Calculated properties

Compound  Symmetry  experiment  Functional  Remark  Result
KAlSiAs2  P63mc  -  HSE06  -  theoretical smallest valence-to-conduction band separation at the same k-point 1.11 eV; bandgap calculated with spin–orbit coupling (SOC) 1.03 eV
FeSmO3  R3c, #161  FeSmO3 (Pnma): optical gap 2.06 eV  HSE06  4f levels left out  theoretical smallest valence-to-conduction band separation at the same k-point 3.84 eV
ZrPtGe  F-43m  -  HSE06  -  theoretical smallest valence-to-conduction band separation at the same k-point 2.47 eV; bandgap calculated with spin–orbit coupling (SOC) 1.43 eV
In2Mg5Ba4P8  Fddd, #70  -  HSEsol  -  theoretical smallest valence-to-conduction band separation at the same k-point 1.19 eV; bandgap calculated with spin–orbit coupling (SOC) 1.18 eV; ρ 4.12 g/cm³; formation energy with respect to competing phases 56 meV per atom